Simulation summary

Q: What does r2SCAN give for monoclinic YAu2S4O16 in C2/m, no. 12?
A: The electron mass parallel to the b-axis is 2.7 m_e and the electron mass 3° off the c-axis is 8.1 m_e.

Q: What does r2SCAN give for monoclinic ordered Y2In0.5Ga0.5 in P21/m, no. 11?
A: The plasma frequency is 1.27 eV, the root-mean-square Fermi velocity is 2.20 ×10⁵ m/s, the interconnect figure of merit ρλ is 73.9 ×10⁻¹⁶ Ω m², the minimum plasma frequency is 1.16 eV, the largest intraband plasma frequency is 1.34 eV and the best-axis ρλ is 64.5 ×10⁻¹⁶ Ω m².

Q: What does r2SCAN give for rhombohedral intermetallic FePt4 in R-3m, no. 166?
A: The elastic tensor component C11 is 396 GPa, the elastic tensor component C12 is 182 GPa, the elastic tensor component C13 is 175 GPa, the elastic tensor component C33 is 369 GPa, the elastic tensor component C44 is 45.8 GPa and the elastic tensor component C14 is -18.2 GPa.

Q: What does r2SCAN shifted to the HSE06 gap give for tetragonal promethium samarium nitride (Pm4SmN5) in I4, no. 79 (remark: 4f levels left out)?
A: The calculated blueshift of the absorption onset from the bandgap is 0.16 eV, the direct absorption onset at α = 10 μm⁻¹ is 1.07 eV, the direct-transition absorption coefficient α(589 nm) is 25 per μm and the theoretical maximum power conversion efficiency of a 0.5 μm thick solar cell from direct absorption is 18.4 %.

Q: What does r2SCAN give for tetragonal scandium zirconium rhodium germanide (Sc2ZrRh5Ge2) in P4/mbm, no. 127?
A: The interband ε_2 at 0.5 eV is 55, the interband ε_2 at 0.75 eV is 46, the interband ε_2 at 1 eV is 35, the interband ε_2 at 1.25 eV is 26, the interband ε_2 at 1.5 eV is 20 and the interband ε_2 at 2 eV is 17.

Q: What does r2SCAN+rVV10 give for Cs6AuCl5 in C2/m?
A: The average QTAIM charge of Cs is 0.84 e, the average QTAIM charge of Au is -0.78 e and the average QTAIM charge of Cl is -0.85 e.

Task: estimate the r2SCAN+rVV10 result for Ba2Ca3Sb4 in P21/c.
Answer: hole mass along the b-axis 0.48 m_e, hole mass parallel to the c-axis 0.74 m_e and m_h* (⊥ bc plane) 3.5 m_e

Q: What does r2SCAN give for HfCoNiGa in F-43m?
A: The real part of the dielectric function at 633 nm is 11 and the imaginary part of the dielectric constant at a wavelength of 633 nm is 33.

Task: estimate the r2SCAN result for Ba2Ag4Sn5 in Immm.
Answer: optical reflectivity R at 450 nm 58 %, optical reflectivity R at 550 nm 60 %, optical reflectivity R at 633 nm 61 % and optical reflectivity R at 650 nm 62 %

Q: What does r2SCAN+U give for monoclinic barium yttrium iron oxide (BaYFe4O7) in P21, no. 4?
A: The calculated minimum direct band gap is 1.78 eV.

Q: What does r2SCAN give for triclinic intermetallic Fe4CoNi7 in P-1, no. 2?
A: The plasma frequency is 5.99 eV, the root-mean-square Fermi velocity is 5.05 ×10⁵ m/s, the interconnect figure of merit ρλ is 10.4 ×10⁻¹⁶ Ω m², the minimum plasma frequency is 5.91 eV, the largest intraband plasma frequency is 6.09 eV and the best-axis ρλ is 9.78 ×10⁻¹⁶ Ω m².

Task: estimate the HSE06 result for rhombohedral sodium chromium selenide (NaCrSe2) in R-3m, no. 166.
Answer: calculated band gap 1.43 eV

Q: What does r2SCAN give for monoclinic francium rubidium tin oxide (FrRbSnO3) in C2/c, no. 15?
A: The CBM effective mass is 0.37 m_e.

Task: estimate the r2SCAN result for hexagonal yttrium rhodium zinc silicide (Y3Rh9Zn3Si2) in P-62m, no. 189.
Answer: Y 4d partial density of states at the Fermi level per eV per Y atom 0.22, Rh 4d partial density of states at the Fermi level per eV per Rh atom 0.40, Zn 3d partial density of states at the Fermi level per eV per Zn atom 0.009 and Si 3p partial density of states at the Fermi level per eV per Si atom 0.17

Q: What does r2SCAN+U shifted to the HSE06 gap give for hexagonal CeBr3 (cerium(III) bromide) in P63/m, no. 176?
A: The direct absorption onset at α = 1 μm⁻¹ is 4.38 eV, the calculated blueshift of the absorption onset from the bandgap is 0.05 eV, the direct absorption onset at α = 10 μm⁻¹ is 5.81 eV, the direct-transition absorption coefficient α(589 nm) is 0.00 per μm and the theoretical maximum power conversion efficiency of a 0.5 μm thick solar cell from direct absorption is 0.0 %.

Q: What does r2SCAN give for monoclinic intermetallic Sr3CuAu in C2/m, no. 12?
A: The worst-axis ρ_0λ is 37.4 ×10⁻¹⁶ Ω m².

Task: estimate the r2SCAN result for orthorhombic intermetallic Sc4Al3Sn in Pmm2, no. 25.
Answer: optical reflectivity R at 450 nm 42 %, optical reflectivity R at 550 nm 47 %, optical reflectivity R at 633 nm 48 % and optical reflectivity R at 650 nm 48 %

Q: What does r2SCAN give for tetragonal ordered TiMnRhGe0.5Si0.5 in P-4m2, no. 115?
A: The Ti 3d orbital occupancy per atom is 2.9, the occupied Ti 3d band center relative to the valence band maximum is -2.76 eV, the Mn 3d orbital occupancy per atom is 6.1, the occupied Mn 3d band center relative to the valence band maximum is -1.45 eV, the Rh 4d orbital occupancy per atom is 8.3 and the occupied Rh 4d band center relative to the valence band maximum is -3.99 eV.

Q: What does r2SCAN give for hexagonal AlHf4C2Sb in P-6m2, no. 187?
A: The mean atomic volume is 16.9 Å^3/atom.

Q: What does r2SCAN+rVV10 give for Cs2KAmCl6 in Fm-3m?
A: The occupied Am 5f band center relative to the valence band maximum is -0.63 eV, the Cl 3p orbital occupancy per atom is 5.6 and the occupied Cl 3p band center relative to the valence band maximum is -2.63 eV.

Q: What does r2SCAN give for trigonal intermetallic AgAl2 in P3m1, no. 156?
A: The σ_abs/V for a small spherical nanoparticle in water at λ = 400–700 nm is 7.5 μm²/μm³ and the σ_abs/V for a small spherical nanoparticle in water at λ = 700–1350 nm is 1.6 μm²/μm³.

Q: What does r2SCAN give for monoclinic copper chromium hafnium sulfide (CuCrHfS4) in P2, no. 3?
A: The Cu 3d orbital occupancy per atom is 9.7, the occupied Cu 3d band center relative to the valence band maximum is -1.84 eV, the Cr 3d orbital occupancy per atom is 4.7, the occupied Cr 3d band center relative to the valence band maximum is -2.55 eV, the Hf 5d orbital occupancy per atom is 2.7 and the S 3p orbital occupancy per atom is 4.7.

Task: estimate the r2SCAN result for monoclinic ordered BaPd3In0.5Al0.5 in C2/m, no. 12.
Answer: Ba 5p orbital occupancy per atom 6.0, band center ε_5p − E_F of occupied Ba states -13.47 eV, Pd 4d orbital occupancy per atom 9.5, band center ε_4d − E_F of occupied Pd states -2.66 eV, In 5s orbital occupancy per atom 1.3 and band center ε_5s − E_F of occupied In states -5.84 eV

Task: estimate the r2SCAN result for triclinic intermetallic Ni8RuPt2 in P-1, no. 2.
Answer: nearest-neighbour Ni–Ni distance 2.47 Å, minimum Ni–Pt interatomic distance 2.54 Å and minimum Ni–Ru interatomic distance 2.54 Å